an O vacancy with added 2 H near the interface of amorphous SiO2 on amorphous InGaZnO4, 0.7 Å into the amorphous InGaZnO4 from interface 2 | DFT (r2SCAN) (remark: one site in one model; the passivant doesn't stay bonded at the defect; its depth differs with its charge; this method missed its lab check) | O–H separation at charge state +4 0.971 Å | harmonic O-H bond-stretching frequency, q = +4 3651 cm-1 | anharmonic O-H stretch LVM frequency, charge state +4 3456 cm-1 | harmonic vibrational frequency of the O-D stretch, charge +4 2658 cm-1 | anharmonic ν(O-D), q = +4 2554 cm-1
O vacancy with added H near the amorphous HfO₂/amorphous InGa₃Zn₂O₈ interface, a-HfO₂ side of interface 1, d = 5.8 Å | DFT (r2SCAN) (remark: one site in one model; the passivant doesn't stay bonded at the defect; this method missed its lab check) | O–H separation at charge state +3 0.970 Å | harmonic O-H bond-stretching frequency, q = +3 3670 cm-1 | anharmonic O-H stretch LVM frequency, charge state +3 3485 cm-1 | harmonic vibrational frequency of the O-D stretch, charge +3 2672 cm-1 | anharmonic ν(O-D), q = +3 2573 cm-1
O vacancy with added H near the amorphous Al₂O₃/amorphous InGa₃Zn₂O₈ interface, a-Al₂O₃ side of interface 1, d = 1.2 Å | DFT (r2SCAN) (remark: one site in one model; the passivant doesn't stay bonded at the defect; its depth differs with its charge; this method missed its lab check) | O–H separation at charge state +3 0.983 Å | harmonic O-H bond-stretching frequency, q = +3 3351 cm-1 | anharmonic O-H stretch LVM frequency, charge state +3 3063 cm-1 | harmonic vibrational frequency of the O-D stretch, charge +3 2439 cm-1 | anharmonic ν(O-D), q = +3 2288 cm-1
O vacancy with added H near the amorphous HfO₂/amorphous InGaZnO₄ interface, a-InGaZnO₄ side of interface 1, d = 1.0 Å | DFT (r2SCAN) (remark: one site in one model; the passivant doesn't stay bonded at the defect; this method missed its lab check) | O–H separation at charge state +3 0.979 Å | harmonic O-H bond-stretching frequency, q = +3 3491 cm-1 | anharmonic O-H stretch LVM frequency, charge state +3 3250 cm-1 | harmonic vibrational frequency of the O-D stretch, charge +3 2542 cm-1 | anharmonic ν(O-D), q = +3 2415 cm-1
O vacancy with added NH near the interface of amorphous HfO₂ on amorphous In₂O₃, a-In₂O₃ side of interface 1, d = 2.4 Å | DFT (r2SCAN) (remark: one site in one model; the passivant doesn't stay bonded at the defect; this method missed its lab check) | O–H separation at charge state +4 0.972 Å | harmonic O-H bond-stretching frequency, q = +4 3631 cm-1 | anharmonic O-H stretch LVM frequency, charge state +4 3441 cm-1 | harmonic vibrational frequency of the O-D stretch, charge +4 2643 cm-1 | anharmonic ν(O-D), q = +4 2542 cm-1
an O vacancy with added H near the interface of amorphous Al2O3 on amorphous InGaZnO4, 6.6 Å into the amorphous InGaZnO4 from interface 2 | DFT (r2SCAN) (remark: one site in one model; the passivant doesn't stay bonded at the defect; this method missed its lab check) | O–H separation at charge state +3 0.997 Å | harmonic O-H bond-stretching frequency, q = +3 3103 cm-1 | anharmonic O-H stretch LVM frequency, charge state +3 2756 cm-1 | harmonic vibrational frequency of the O-D stretch, charge +3 2259 cm-1 | anharmonic ν(O-D), q = +3 2077 cm-1
Al on Zn's site with added H near the interface of amorphous Al2O3 on amorphous InGaZn4O7, 0.1 Å into the amorphous InGaZn4O7 from interface 1 | DFT (r2SCAN) (remark: one site in one model; the passivant doesn't stay bonded at the defect; its depth differs with its charge; this method missed its lab check) | O–H separation at charge state +2 0.978 Å | harmonic O-H bond-stretching frequency, q = +2 3451 cm-1 | anharmonic O-H stretch LVM frequency, charge state +2 3192 cm-1 | harmonic vibrational frequency of the O-D stretch, charge +2 2513 cm-1 | anharmonic ν(O-D), q = +2 2376 cm-1